Calculated properties

r2SCAN meta-GGA predicts that the AuBa2P(11-20) surface (R3m, No. 160) (4.6-Å-thick slab) has an E_vac − E_CBM of 1.72 eV.

GGA-PBEsol predicts that the BiPdSe(001) surface (P2_13, No. 198) (6.4-Å-thick slab) has an E_vac − E_CBM of 4.40 eV.

GGA-PBEsol gives the CsI2Li(100) surface (Immm, No. 71) (11.7-Å-thick slab) an E_vac − E_CBM of 1.85 eV.

DFT-LDA predicts that the SiTe4Tl2Zn(100) surface (I-42m, No. 121) (16.7-Å-thick slab) has an E_vac − E_CBM of 4.99 eV.

N12-SX predicts that the Pb4SSe4Sn(100) surface (I4/m, No. 87) (4.8-Å-thick slab) has an E_vac − E_CBM of 3.68 eV.

MS-B86bl predicts that the (001) surface of CaMgGe (Pnma) (8.3 Å film) has an E_vac − E_CBM of 2.32 eV.

WC gives the (100) surface of Ba2MgS2I2 (I4/mmm) (7.4 Å film) an E_vac − E_CBM of 2.07 eV.

GGA-PBEsol gives the AlLuO3 perovskite(001) surface (10.2-Å-thick slab) an E_vac − E_CBM of 2.79 eV.